DFT results

Q: What does PET-MAD-S 1.6 (machine-learned potential) give for HfZrTiN3 in P2/m?
A: The formation energy is -1.94 eV/atom.

Q: What does HSE06 give for ScRh2Ga in Cmcm (remark: doubtful: it includes the strain energy of another functional's geometry)?
A: The formation energy is -0.99 eV/atom.

Task: estimate the optB88-vdW result for Y3RuSn3Ge2 in P-62m.
Answer: formation energy -0.52 eV/atom

Q: What does PET-OMat-S (machine-learned potential) give for TiNi2Al in P4/mmm?
A: The formation energy is -0.52 eV/atom.

Task: estimate the HSE06 result for ordered Sc0.6Al0.4N in I-4m2.
Answer: formation energy -1.61 eV/atom

Q: What does optB86b-vdW give for LiTaIrAl in F-43m?
A: The formation energy is -0.66 eV/atom.

Q: What does r2SCAN give for ZnMg2S2Se in C2?
A: The formation energy is -1.28 eV/atom.

Task: estimate the PBEsol result for SnGe9Si2 in P-4m2.
Answer: formation energy 0.03 eV/atom

Task: estimate the r2SCAN result for Sr2Au6Pb in Fm-3m.
Answer: formation energy -0.50 eV/atom

Q: What does TPSS give for Ba2SrCaP2O in Cmme (remark: doubtful: it includes the strain energy of another functional's geometry)?
A: The formation energy is -1.72 eV/atom.

Task: estimate the HSE06 result for ZnCd5S2Te4 in P3m1.
Answer: formation energy -0.61 eV/atom

Q: What does HSE06 give for TiIr4Cu in F-43m (remark: doubtful: it includes the strain energy of another functional's geometry)?
A: The formation energy is -0.02 eV/atom.

Q: What does PET-OMat-S (machine-learned potential) give for Mg2Al2FeS6 in C2/m?
A: The formation energy is -0.97 eV/atom.

Q: What does RPA@PBEsol give for Cu2Ni in P-3m1 (remark: doubtful: it includes the strain energy of another functional's geometry)?
A: The formation energy is 0.00 eV/atom.

Task: estimate the r2SCAN+rVV10 result for W2Mo2Se3Te5 in Cm.
Answer: formation energy -0.35 eV/atom

Task: estimate the PET-MAD-S 1.6 (machine-learned potential) result for Cs2HfF4Cl2 in C2/m.
Answer: formation energy -3.25 eV/atom

Task: estimate the MACE-MPA-0 (machine-learned potential) result for AgZn2GaS4 in Ama2.
Answer: formation energy -0.62 eV/atom

Q: What does HSE06 give for LaCdPb in P6_3mc (remark: doubtful)?
A: The formation energy is -0.55 eV/atom.

Q: What does PET-MAD-S 1.6 (machine-learned potential) give for In2Ga2Al2PN5 in C2?
A: The formation energy is -0.61 eV/atom.

Task: estimate the PBEsol result for VTaNbN3 in P3m1.
Answer: formation energy -1.14 eV/atom

Q: What does PBEsol give for Ti2Br5Cl in Amm2 (remark: doubtful: it includes the strain energy of another functional's geometry)?
A: The formation energy is -1.52 eV/atom.

Task: estimate the HSE06 result for CdSnCl6 in R-3 (remark: doubtful: it includes the strain energy of another functional's geometry).
Answer: formation energy -1.00 eV/atom

Task: estimate the r2SCAN+SOC result for Ag3VTe4 in P-43m.
Answer: formation energy -0.20 eV/atom

Q: What does PET-OMat-S (machine-learned potential) give for Ga3Al4BN8 in P3m1?
A: The formation energy is -0.93 eV/atom.